DFT results

[PET-OMAD-S (machine-learned potential)] antifluorite disodium selenide (space group Fm-3m, No. 225): longitudinal sound velocity v_l (polycrystalline) = 3.963 km s⁻¹, transverse wave speed c_T in a polycrystalline solid = 2.282 km s⁻¹, θ_D^el = 254.7 K